DFT results

Pt2Fe3, film, in (001) orientation,, approx. thickness: 9 Å, orientation: {100} (parent cubic basis), substitution: Co for outermost Fe; r2SCAN; magnetization M 1.59 μB/atom